Calculated properties

TiFeB₂ [P2₁/c, monoclinic] was studied in PBEsol, where its magnetic moment equals 0.3 μB/atom.
Fe₅GaIn₂ [P4/mmm, tetragonal] (at 15 GPa) was studied in GAM, where its magnetic moment equals 1.6 μB/atom.